According to LAK on r2SCAN geometries, a Ga atom (bonded to 4 O; 1.95 Å from the defect) at an O vacancy (charge +2; the missing O was bonded to 2 Ga and 1 Zn; nearest metals Ga at 1.9 Å, Ga at 2.0 Å, Zn at 2.7 Å, Zn at 2.8 Å and Zn at 3.2 Å) in amorphous InGaZnO4 (cooled at 3 K/ps) (remark: such values missed their lab check; a learned potential made the glass) has a quadrupole coupling C_Q of ⁷¹Ga of 16.9 MHz.